Within HSE, the (001) facet of monoclinic Fe(SeO3)F in P21/c (outermost layer O, subsurface Se, from the bulk band edges) is found to have an electron affinity of 3.79 eV.
Within r²SCAN, the (201) surface of Na2Ba2B10O17(OH)2 in C2 (ending in half a plane of Na2O2 over B, from the bulk band edges) is found to have an electron affinity of 0.84 eV.
The (10-11) surface of Na2Se2 in P63/mmc (ending in half a plane of Na over Na and Se, from the bulk band edges) was studied in HSE, where its electron affinity equals 2.33 eV.
Within r2SCAN+rVV10, the (100) facet of monoclinic antimony(V) fluoride in C2/c (outermost layer F, subsurface F and SbF, from the bulk band edges) is found to have an electron affinity of 6.22 eV.
Within HSE, the (11-20) surface of CaZn2F6 in P-31m (ending in 2 F over F, from the bulk band edges) is found to have an electron affinity of 2.78 eV.
The (10-1) surface of Mn2O(BO3) in P21/c (ending in O (out of Mn2O3B) over Mn2O2B (out of Mn2O3B) and O, from the bulk band edges) was studied in r2SCAN+U, where its electron affinity equals 3.80 eV.
Within HSE, the (01-12) facet of rhombohedral Rb2Nb6VCl18 in R-3 (outermost layer Rb, subsurface Cl, from the bulk band edges) is found to have an electron affinity of 3.05 eV.
The (10-10) facet of hexagonal MgMoN2 in P63/mmc (outermost layer Mo (out of MoN2), subsurface 2 N (out of MoN2) and 2 Mg, from the bulk band edges) was studied in HSE, where its electron affinity equals 1.83 eV.